{"formula": "cation–anion codoped Pca2₁ HfO2 (Gd on 12.5% of cation sites, F on 6.25% of anion sites)", "case": "stress-free, one quasi-random Hf28Gd4O60F4 cell, uniform polarization reversal with the polar and spacer layers swapping roles", "xc": "r2SCAN", "remark": "not checked against measurements", "E_reversed − E_initial (dopants fixed in place) [meV per formula unit]": 69.8, "½ΔP on switching, c-axis component [μC/cm²]": 46.9}
{"formula": "polar orthorhombic (Pca21) Hf0.5Zr0.5O2 with Mg on 3.12% of the cation sites and Ta on 6.25% of the cation sites", "case": "stress-free, one quasi-random Zr15Hf14Ta2MgO64 cell, uniform polarization reversal with the polar and spacer layers swapping roles", "xc": "LDA", "remark": "not checked against measurements", "E_reversed − E_initial (dopants fixed in place) [meV per formula unit]": -0.5, "½ΔP on switching, c-axis component [μC/cm²]": 56.6}
{"formula": "polar orthorhombic (Pca21) HfO2 with Ti on 6.25% of the cation sites", "case": "(001) film at +2% biaxial strain, one quasi-random Hf30Ti2O64 cell, uniform polarization reversal with the polar and spacer layers swapping roles", "xc": "PBEsol", "remark": "not checked against measurements", "E_reversed − E_initial (dopants fixed in place) [meV per formula unit]": 0.0, "½ΔP on switching, c-axis component [μC/cm²]": 44.3}
{"formula": "polar orthorhombic HfO2 (space group Pca2_1) with 3.12% of the cations replaced by Sc and 3.12% by V", "case": "stress-free, one quasi-random Hf30ScVO64 cell, uniform polarization reversal with the polar and spacer layers swapping roles", "xc": "r2SCAN", "remark": "not checked against measurements", "E_reversed − E_initial (dopants fixed in place) [meV per formula unit]": -1.0, "½ΔP on switching, c-axis component [μC/cm²]": 47.7}
{"formula": "polar orthorhombic ZrO2 (space group Pca2_1) with 3.12% of the cations replaced by Sc and 3.12% by V", "case": "stress-free, one quasi-random Zr30ScVO64 cell, uniform polarization reversal through the tetragonal structure", "xc": "r2SCAN+rVV10", "remark": "not checked against measurements", "E_reversed − E_initial (dopants fixed in place) [meV per formula unit]": -0.9, "½ΔP on switching, c-axis component [μC/cm²]": 48.9}
{"formula": "polar orthorhombic HfO2 (space group Pca2_1) with 6.25% of the cations replaced by Ca and 12.5% by Nb", "case": "stress-free, one quasi-random Hf26Nb4Ca2O64 cell, uniform polarization reversal with the polar and spacer layers swapping roles", "xc": "LDA", "remark": "not checked against measurements", "E_reversed − E_initial (dopants fixed in place) [meV per formula unit]": 4.6, "½ΔP on switching, c-axis component [μC/cm²]": 55.9}
{"formula": "polar orthorhombic (Pca21) Hf0.5Zr0.5O2 with Mg on 6.25% of the cation sites and Ta on 12.5% of the cation sites", "case": "stress-free, one quasi-random Hf13Zr13Ta4Mg2O64 cell, uniform polarization reversal with the polar and spacer layers swapping roles", "xc": "r2SCAN+rVV10", "remark": "not checked against measurements", "E_reversed − E_initial (dopants fixed in place) [meV per formula unit]": 0.8, "½ΔP on switching, c-axis component [μC/cm²]": 52.7}
{"formula": "polar orthorhombic Hf0.5Zr0.5O2 (space group Pca2_1) with 6.25% of the cations replaced by Zn and 6.25% by W", "case": "stress-free, one quasi-random Hf14Zr14Zn2W2O64 cell, uniform polarization reversal with the polar and spacer layers swapping roles", "xc": "LDA", "remark": "not checked against measurements", "E_reversed − E_initial (dopants fixed in place) [meV per formula unit]": 6.9, "½ΔP on switching, c-axis component [μC/cm²]": 55.9}